Simulation summary

compound & system & method & remark & formation energy of the added O (relative to O2 at 0 K, uncorrected) [eV] \\
\hline
zero-bias MIM junction of FE Hf0.5Zr0.5O2(001) (Pca2_1) with W(110) on both sides & 8 cation planes, ordered alloy, bcc W strained to the film, abrupt single-domain model, polarization relative to cubic fluorite, pointing from bottom to top, one extra O atom between cation planes 1 and 2 from the bottom, one per 79 Å², neutral cell & PBEsol on r2SCAN+rVV10 geometries & not checked against measurements & -0.95 \\